According to MACE-MPA-0 (machine-learned potential), full-Heusler InNi2Ti has a volume of 14.4 Å³ per atom. According to DFT (r2SCAN), CrB-type YSi [Cmcm] ([100] axis strained uniaxially by +0.8%) has a volume of 21.8 Å³ per atom. At the hybrid DFT (HSE06) level, Ti2Pt [C2/m] shows a volume of 15.7 Å³ per atom. At the WC level, Ag2MgSiSe4 [I-4] shows a volume of 25.3 Å³ per atom. According to DFT-PBEsol, Ru2NbCN2 [Amm2] has a volume of 10.0 Å³ per atom. According to r2SCAN+rVV10+SOC, BiSc4Ag2AsSe4 [C222] has a volume of 28.6 Å³ per atom. At the DFT-PBEsol level, InTlCs2Te2 [Pm] (2:2 superlattice) shows a volume of 43.4 Å³ per atom. According to SevenNet-l3i5 (machine-learned potential), AsGa2Al2N5 [R3m] has a volume of 11.9 Å³ per atom. According to hybrid DFT (HSE06), TiNbCoSi2 [I-4m2] has a volume of 15.3 Å³ per atom. At the DFT (r2SCAN) level, YZr3Al8 [P3m1] shows a volume of 18.2 Å³ per atom. At the TM level, AuMg3N [Pm-3m] shows a volume of 15.0 Å³ per atom. At the hybrid DFT (HSE06) level, CoIrTiGe [I-4m2] shows a volume of 13.2 Å³ per atom.